r2SCAN-D4//ωB97X-D3(BJ) run on gas-phase dissociative ionization e⁻ + GaCl2(OiPr) → GaCl2 + OiPr⁺ (rearranged) + 2 e⁻ (remark: not checked against measurements) finished: thermodynamic threshold (T = 0 K) = 9.20 eV
DD-r2SCAN run on hexagonal lanthanum oxide [P-3m1, #164], manganese substitutional on lanthanum (MnLa), most stable geometry for each charge state (remark: not checked against measurements) finished: relaxation volume for q = +2, E_F at the VBM = 3.5 Å3, relaxation volume at charge +2, Fermi level at the bottom of the conduction band = 4.5 Å3
r2SCAN+rVV10 run on 3-atom Ir nucleus on Ir(111) (homoepitaxy), lowest in energy among the heaped or upright isomers finished: shortest Ir-Ir internuclear distance in the cluster = 2.31 Å, nearest-neighbour distance to surface Ir = 2.46 Å, Q_Bader of the cluster = -0.05 e, net spin magnetisation of the cluster by Hirshfeld partitioning = 1.2 Bohr magnetons, energy to detach the cluster from the support with its shape held frozen (positive if bound) = 9.33 eV
r2SCAN-D4//ωB97X-D3(BJ) run on gas-phase ion-pair formation e⁻ + mmp → CH3OCH2C(O)CH3⁺ + CH3⁻ + e⁻, parent molecule: 1-methoxy-2-methyl-2-propoxyl radical (remark: not checked against measurements) finished: thermodynamic threshold (T = 0 K) = 8.92 eV
r2SCAN run on HfO2 (hafnium oxide) [P21/c, #14], (-111) slab, baddeleyite structure, axes a < b < c, β = 100°, 15.7 Å slab, relaxed in the 1×1 cell, cut between atomic planes 0.67 Å apart, with O outermost on both sides, for the outermost O atom finished: outward displacement from the ideal bulk position = 0.00 Å, lateral displacement relative to the bulk-terminated position = 0.13 Å, Bader effective charge Q = -1.21 e, nearest O–Hf separation = 1.971 Å
LAK run on Ir5Sn7 [I4mm, #107], at the r2SCAN equilibrium geometry finished: G/A (ballistic) across (001) = 0.159 ×10¹⁵ S/m², G/A (ballistic) across (100) = 0.249 ×10¹⁵ S/m², G/A (ballistic) across (110) = 0.248 ×10¹⁵ S/m², G/A (ballistic) across (101) = 0.201 ×10¹⁵ S/m², G/A (ballistic) across (111) = 0.216 ×10¹⁵ S/m²
r2SCAN on HSE06 geometries run on α-quartz silica, boron–arsenic defect pair (BSi–AsSi), charge -1, spin 1/2, about C1 symmetry, nucleus: O with 1 Si at 1.61 Å and 1 As at 1.75 Å, 1.75 Å from the atom with the most spin (remark: this charge is never the stable one) finished: nuclear quadrupole coupling constant of ¹⁷O = -7.40 MHz, local spin population from Voronoi analysis = 0.039 electrons
r2SCAN run on a-InGaZnO4 cooled at a rate of 3 × 10¹² K/s, In atom (bonded to 6 O; 3.60 Å from the defect) at interstitial H (charge +1; as a hydroxyl; nearest metals In at 2.5 Å, In at 2.7 Å, In at 2.7 Å, Zn at 2.7 Å and Ga at 2.7 Å) (remark: not checked against measurements; a learned potential made the glass; without the cell's charged background, about 0.2 eV higher per unit of positive charge; with the core hole its sign may differ) finished: In 1s binding energy shift in the initial-state approximation, relative to the In mean in the pristine film = -0.01 eV, initial-state contribution to the In 1s binding energy shift, referenced to the same atom with no defect present = 0.10 eV
HSE06 (partly with r2SCAN force constants) + T-matrix and Boltzmann transport run on zinc-blende aluminum phosphide, antimony substitutional on aluminum (SbAl), neutral charge state (remark: the same calculation in r2SCAN missed its lab check; from a small supercell, whose images affect the defect strongly; rough, as an atom is too loosely held to be harmonic; the force constants are rough) finished: 300 K lattice thermal conductivity at a defect density of 1E17 cm-3 = 104 W/m-K, κ_L at 300 K with 1 × 10¹⁸ defects/cm³ = 97.0 W/m-K, κ_lat(300 K) at a defect concentration of 1×10¹⁹ cm⁻³ = 70.7 W/m-K, lattice contribution to the thermal conductivity at 300 K with 1 × 10²⁰ defects per cm³ = 27.8 W/m-K, lattice thermal conductivity at 300 K for a defect concentration of 1 × 10²¹ cm⁻³ = 6.61 W/m-K
ωB97M-V//ωB97X-D3(BJ) run on gas-phase dissociative electron attachment e⁻ + SnMeCl2 → SnMeCl + Cl⁻ (remark: not checked against measurements) finished: thermodynamic threshold (T = 0 K) = -1.07 eV
transition-state theory on r2SCAN+rVV10 run on (100) ScF3 at the fivefold site, ligand transfer F* + Hacac → acac* + HF, which hands acac to a top Sc atom (originally bonded to 5 F), 1.62 nm² surface cell (remark: this method missed its lab check on barriers; a higher saddle may lie on the way; a lower path may exist; the products lie above the transition state) finished: base-10 logarithm of the forward rate constant in s⁻¹ at 150 °C, with the adsorbed state as the initial state = 2.3, base-10 logarithm of the forward rate constant in s⁻¹ at 250 °C, with the adsorbed state as the initial state = 4.2, base-10 logarithm of the forward rate constant in s⁻¹ at 350 °C, with the adsorbed state as the initial state = 5.4
transition-state theory on ωB97M-V//r2SCAN+rVV10 run on hydroxylated monoclinic ZrO2(-111) with 4.5 bridging OH nm⁻², tetrakis(dimethylamido)zirconium adsorbed on a full inhibitor layer of (dimethylamino)trimethylsilane (bound by SiMe3(NMe2) + H* → SiC3H9* + C2H7N; 3.0 per nm²), 1.33 nm² supercell (remark: not checked against measurements; with estimated vibrations) finished: log10[k_des,mol (s⁻¹)] at 150 °C = 10.7, log10[k_des,mol (s⁻¹)] at 250 °C = 12.3
ωB97X-D3(BJ) run on gaseous TaHF4, name: tetrafluorohydridotantalum finished: maximum F-Ta-H angle = 117 °
r2SCAN-D4//ωB97X-D3(BJ) run on gas-phase ion-pair formation e⁻ + SeH(NEtMe) → SeH⁻ + NEtMe⁺ (rearranged) + e⁻ (remark: not checked against measurements) finished: thermodynamic threshold (T = 0 K) = 5.05 eV
r2SCAN-D4//ωB97X-D3(BJ) run on HfOBr2 → HfOBr + Br (gas phase) (remark: not checked against measurements) finished: BDE(0 K) = 4.35 eV
ωB97M-V/SMD//B3LYP-D4 run on second intermediate in the aqueous cleavage of the Si-O bond of SiF3-OSi(NH2)3 (a cluster model of silicon oxynitride) by HF with H3O⁺, 3 further explicit waters, etchant at 1 mol/L, its parts already together, associative path; at this point: adduct finished: Si–O(leaving group) Wiberg bond index = 0.52, IAO-derived charge of the silicon center = 1.98 e, IAO partial charge of the leaving oxygen atom = -1.01 e
optB86b-vdW run on 5-layer stack of BN in Ab Ca Ab Ba Ab stacking, stacking order: bottom → top, anions: uppercase (remark: not checked against measurements) finished: lattice constant (fixed at the monolayer value) = 2.510 Å, binding energy per pair of adjacent layers = 25.45 meV/Å^2, potential step (top vacuum minus bottom vacuum) = 4.2 mV, P_2D (out of plane, positive upward) = 0.037 pC/m
scalar-relativistic r2SCAN run on Rh + Hf system (two neutral atoms in free space), lowest-energy spin-unrestricted solution found finished: N_α − N_β at R = 0.35 Å = 1, N_α − N_β at R = 0.4 Å = 1, N_α − N_β at R = 0.45 Å = 3, N_α − N_β at R = 0.5 Å = 3, N_α − N_β at R = 0.6 Å = 3, N_α − N_β at R = 0.7 Å = 3
DD-r2SCAN run on β-Si3N4 [P63/m], Mg on Si's site, net spin 2 μB at charge 0 and 1 μB at charge -1 (remark: such values missed their lab check) finished: effective phonon energy ħΩ in charge state 0, along the 0/-1 configuration coordinate = 64 meV, structural relaxation energy of the q = -1 state from the atomic positions of the q = 0 state = 0.95 eV, HR factor, q = -1, starting at the q = 0 geometry = 12, effective phonon energy ħΩ in charge state -1, along the 0/-1 configuration coordinate = 73 meV, photoluminescence linewidth at 0 K for recombination of a conduction-band electron with the defect in charge state 0 = 0.67 eV
detailed balance with unit sticking on optB88-vdW//rev-vdW-DF2 run on H2O adsorbed on Sc/Si-terminated ScSi(010) (axes c < a < b) (remark: the same calculation in rev-vdW-DF2 missed its lab check on binding energies) finished: log₁₀ of the desorption rate coefficient in s⁻¹ at 200 °C = 6.3, log₁₀ of the desorption rate coefficient in s⁻¹ at 300 °C = 7.8, log₁₀ of the desorption rate coefficient in s⁻¹ at 400 °C = 8.8
ωB97X-D3(BJ) run on gaseous Hf(OH)3, name: trihydroxohafnium finished: ZPE correction = 0.999 eV, lowest harmonic vibrational frequency = 50 cm-1, highest harmonic frequency ω_max = 4038 cm-1
harmonic transition-state theory on r2SCAN+rVV10//rev-vdW-DF2 run on the reaction Al(EtCp)(CH3)2* → Al(EtCp)(CH3)* + CH3* on Al-terminated RuAl(100) (remark: the same calculation in rev-vdW-DF2 missed its lab check on barriers) finished: 200 °C forward rate constant, log10(k/s⁻¹) = 3.0, 300 °C forward rate constant, log10(k/s⁻¹) = 4.9, 400 °C forward rate constant, log10(k/s⁻¹) = 6.2, 300 °C reverse rate constant per site at unit coverages, log10(k/s⁻¹) = 6.5, log10 of the fraction of gas-phase collisions with the surface that lead to reaction at 300 °C = -0.2
r2SCAN+rVV10 run on Ce-doped t-ZrO2 (P42/nmc) at 6.25% of cation sites, with dopants filling successive neighbouring cation planes perpendicular to the polar-phase b axis, unstrained Zr30Ce2O64 supercell finished: V/N_cation = 33.98 Å3
PBEsol ΔSCF on r2SCAN geometries run on metal-insulator-metal stack (monoclinic HfO2(001), Ti3AlC(001) electrodes), C atom (bonded to 6 Ti at 2.02 to 2.21 Å; 3.0 Å from the defect's centre; 1.9 Å into the electrode from the electrode's outer plane) at interstitial O (4.1 Å into the electrode from the electrode's outer plane) in a stack (remark: atoms' shifts narrowly missed their lab check; one small model of the interface; the stack's own moments are left out) finished: C 1s core-electron binding energy (CEBE) from the Fermi level, with one-line calibration to experiment = 282.46 eV, C 1s BE shift vs. the mean BE inside the defect-free electrode = 0.12 eV, initial-state C 1s CLS vs. the mean electrode-interior line without the defect = 0.15 eV, screening term of ΔBE(C 1s) vs. avg. BE inside the electrode without the defect = -0.03 eV
HSE06 ΔSCF on r2SCAN geometries run on amorphous In-Ga-Zn-O (In:Ga:Zn = 2:3:1), Ga atom (neighbours O at 1.79, 1.87 and 1.87 Å; H at 1.60 Å; nearest metal In at 3.04 Å; 1.6 Å from the defect) at an O vacancy holding one H (charge +1; as H on metal; the missing O was bonded to 2 In and 1 Ga; nearest metals Ga at 1.7 Å, In at 2.1 Å, In at 3.3 Å, In at 3.5 Å and Ga at 3.6 Å) (remark: not checked against measurements; a learned potential made the glass; without the cell's charged background, about 0.2 eV higher per unit of positive charge) finished: Ga 2p BE shift vs. mean Ga BE of the defect-free film = 0.22 eV
r2SCAN+rVV10 run on polar orthorhombic (Pca21) HfO2 with Gd on 6.25% of the cation sites and compensating vacancies on 1.56% of the O sites, (111) thin film under -2% epitaxial strain, equal biaxial, one Hf30Gd2O63 SQS supercell, single-domain, Cartesian 1 along the longest lattice vector of the polar cell, 3 along +P with fluorite as the zero of polarization finished: clamped-ion piezoelectric constant e33 = 0.59 C/m2, piezoelectric tensor component e33, internal-displacement contribution = -2.31 C/m2, clamped-ion component C33 of the elastic tensor = 466 GPa
r2SCAN molecular dynamics run on Si (silicon) [Fd-3m, #227], recoiling Si atom, PKA coordinated by 4 Si, 144-atom supercell, 0 K, recoil direction [0.77 -1 0.16], 43° from the direction to a bonded neighbor, impact parameter 0.7 Å with the Si atom 3.8 Å ahead, single trajectory, PKA energy 14.3 eV finished: primary knock-on atom (PKA) kinetic energy E_k at a simulation time of 38.06 fs = 3.40 eV, primary knock-on atom (PKA) kinetic energy E_k at a simulation time of 57.57 fs = 1.48 eV, primary knock-on atom (PKA) kinetic energy E_k at a simulation time of 84.37 fs = 0.47 eV
a collision-limit estimate on PBE0-D3(BJ) run on the gas-phase reaction AlCl3(NH2Me) → AlCl3 + MeNH2 (remark: not checked against measurements) finished: log10 of the upper-bound first-order rate constant (s⁻¹) in the high-pressure limit at 200 °C = -1.2, log10 of the upper-bound first-order rate constant (s⁻¹) in the high-pressure limit at 300 °C = 2.1, log10 of the upper-bound first-order rate constant (s⁻¹) in the high-pressure limit at 400 °C = 4.5
HSE06 on r2SCAN geometries run on amorphous In-Ga-Zn-O (In:Ga:Zn = 1:3:2), In atom (neighbours O at 2.13, 2.17, 2.28, 2.29 and 2.30 Å; nearest metal Ga at 3.08 Å; 1.85 Å from the defect) with the most spin in its sphere at an O vacancy (charge +1; the missing O was bonded to 2 In and 2 Zn; nearest metals In at 1.9 Å, In at 2.3 Å, Zn at 2.3 Å, Zn at 2.4 Å and Zn at 3.4 Å) (remark: a learned potential made the glass; this form is never the stable one in HSE06) finished: s-orbital spin population in the atom's PAW sphere = 0.139 electrons, on-site p spin magnetisation within the PAW radius = 0.059 electrons, l = 2 spin population in the atom's PAW augmentation sphere = 0.004 electrons
RPBE run on Cl substituting for Co at the coincidence interface of Si-terminated CoSi2(111) with β-Si3N4(0001), area per solute 0.49 nm², supercell with 4:1 surface cells, rotation angle 0°, in-plane strains in Si3N4 of -1.2% and -1.2% (remark: not checked against measurements; an idealized interface, with no sites tried inside the Si3N4; the solute relaxes over 1 Å off that site) finished: E_seg at the most stable segregation site, relative to a substitutional site in bulk CoSi2 (negative if bound) = -1.22 eV
PBEsol on r2SCAN geometries run on MoS2 (molybdenum disulfide), recoiling S atom, 2H form, one trajectory with 8.29 eV transferred to an atom bound to 3 molybdenum atoms, supercell of 150 atoms at 0 K on the r2SCAN+rVV10 lattice, initial momentum approx. 3° off [000-1] and 128° off the direction toward a bonded neighbour, its line passing 0.2 Å from the Mo site 4.7 Å further on (remark: not checked against measurements) finished: stored energy of the relaxed damage = 5.63 eV
PBEsol run on ε-tantalum nitride [P-62m, #189], at the r2SCAN equilibrium geometry finished: Fermi velocity averaged over the Fermi surface = 7.37 ×10⁵ m/s